DFT results

* InTiAs₂ [P3m1, No. 156]: PBE (remark: doubtful) electron spin polarization in an energy window around E_F 50.41 %
* Ti₂HgSn, (110) slab, approximately 7 Å in thickness, {101}-oriented in the parent tetragonal frame, lead in place of the outermost mercury: PBEsol DOS near E_F (about ±0.2 eV) 0.930 states/eV per atom
* (100) WGeSi surface [I4mm, No. 107], slab thickness = 11.4 Å: MACE-MPA-0 (machine-learned potential) surface energy 2.24 J m⁻²
* (001) Ni surface, slab thickness = 5.2 Å: LDA total magnetic moment per atom 0.71 Bohr magnetons per atom
* ordered Zn₀.₂₅Cd₀.₇₅S₀.₂₅Se₀.₂₅Te₀.₅ [Pmm2, No. 25]: MACE-MPA-0 (machine-learned potential) formation energy from the elements -0.55 eV atom⁻¹
* Sc₄Y₂O₉ [R3, No. 146], neutral Sc-on-Y antisite defect (Sc(Y)) (7-fold site), relative to the pure elements, supercell of 60 atoms: r2SCAN formation energy 0.26 eV
* (0001) ilmenite-type ZnTiO₃ surface [R-3, No. 148], slab thickness = 14.1 Å: SevenNet-l3i5 (machine-learned potential) surface energy 0.46 J m⁻²
* HfO2 [P42/nmc], (100) surface, 3.6 Å film: HSE06@PBE ionisation energy 7.38 eV
* (110) rock-salt SrS surface [Fm-3m, No. 225], slab thickness = 4.2 Å: PBEsol ionisation energy 4.63 eV
* chalcopyrite CuAlS2 [I-42d], neutral O interstitial, 32-atom cell, from the pure elements: LDA (remark: doubtful: it includes the strain energy of another functional's geometry) formation energy -1.09 eV
* Ta₂NbC₃ [C2/m, No. 12], Ti substitutional on Nb (Ti(Nb)), 1 out of 5: PBE unit-cell parameter a 5.472 Å, b-axis length 9.490 Å, c-axis lattice parameter 3.162 Å, average distance from the impurity site to the 6 nearest atoms 2.218 Å, atomic volume change ΔΩ/Ω_0 -0.589 %
* ordered Ba₁.₅Sr₀.₅AlNbO₆ [I4mm, No. 107]: PBEsol atomic volume 12.5 Å³ per atom
* ScAl₃C₃ [P6₃/mmc, No. 194], neutral interstitial O atom (Oᵢ), relative to the pure elements, supercell of 42 atoms: r2SCAN (remark: doubtful: it includes the strain energy of another functional's geometry) formation energy 0.92 eV
* Ir, neutral interstitial Ir (Irᵢ), supercell of 27 atoms: r2SCAN largest host-atom relaxation distance 0.373 Å
* (11-20) Nb₂CP MAX phase surface, slab thickness = 8.2 Å: LDA (remark: doubtful: it includes the strain energy of another functional's geometry) surface energy 2.88 J m⁻²
* ThSi2-type BaGe2 [I41/amd], (110) surface, 6.7 Å film: PBEsol DOS near E_F (about ±0.2 eV) 0.321 states/eV per atom